## BaCa4Te5 (C2/m), -1.5% biaxial strain in the (001) plane
DFT-HSE06 results
calculated energy gap: 2.0 eV

## ScTiW4 (F-43m, No. 216), lattice parameters set to ScTiFe4 values
DFT-PBEsol results
calculated energy gap: 0.0 eV

## lithium orthoniobate (I4/mmm, No. 139)
DSH results
calculated energy gap: 3.4 eV

## CaZrRhAl (F-43m)
WC results
calculated energy gap: 1.0 eV

## PdAgZn2 (Fm-3m, No. 225)
HISS results
calculated energy gap: 0.0 eV

## Y2S2Se (Immm, No. 71), +4.5% shear, axes [010] and [100]
GLLB-SC results
calculated energy gap: 3.6 eV

## In2GaP3 (I-4m2, No. 119), (001) plane strained biaxially by -0.75%
DFT (LDA) results
calculated energy gap: 0.8 eV

## aluminum diboride (P6/mmm, No. 191)
DFT-HSE06 results
calculated energy gap: 0.0 eV

## Pb3Sn3Se2S4 (P1)
PBE0 results
calculated energy gap: 1.3 eV

## HfFeGa5 (P4/mmm, No. 123), -2.4% uniaxial deformation along [100]
DFT-HSE06 results
calculated energy gap: 0.0 eV

## MgBeCd4Se2Te4 (C2, No. 5), +1% uniaxial deformation along [010]
DFT-HSE06 results
calculated energy gap: 1.7 eV

## B2PSb (R3m, No. 160), under an applied pressure of 8 GPa
DFT-HSE06 results
calculated energy gap: 0.8 eV

## TiCu2Al (Fm-3m, No. 225), (110) plane strained biaxially by +2%
DFT-HSE06 results
calculated energy gap: 0.0 eV

## VMo2NbC4 (Cmmm, No. 65)
HSE12s results
calculated energy gap: 0.0 eV

## orthorhombic tridymite (silica) (C222_1, No. 20), (001) plane strained biaxially by -0.5%
DD-RSH-CAM results
calculated energy gap: 11.0 eV
observed: unstrained SiO2 (phase not stated): band gap = 9.0 eV (300 K)

## titanium dioxide(B) (C2/m, No. 12), +1% uniaxial deformation along [001]
DFT (LDA) results
calculated energy gap: 2.7 eV
observed: TiO2 (TiO2 (B), C2/m): band gap = 3.0 eV (n-type)

## CdGa2SnAs4 (I-42m, No. 121)
evGW0@r²SCAN results
calculated energy gap: 0.6 eV

## ScWN3 (Ama2, No. 40)
DFT (LDA) results
calculated energy gap: 1.1 eV

## Ga2AlP3 (I-4m2, No. 119)
r²SCAN0 results
calculated energy gap: 3.1 eV

## Ba2Sc2O5 (P4/mmm, No. 123)
r²SCAN+D3(BJ) results
calculated energy gap: 1.9 eV

## SeO2 (Fdd2)
DFT-HSE06 results
calculated energy gap: 4.0 eV

## Sn2Ge2SeTe3 (R3m, No. 160)
r²SCAN+rVV10 results
calculated energy gap: 0.5 eV

## Nb2PtSi2 (Immm), on the lattice of Nb2NiSi2
HISS results
calculated energy gap: 0.0 eV

## Cs2Au2TeSe5 (C2, No. 5)
DD-RSH-CAM+SOC results
calculated energy gap: 2.1 eV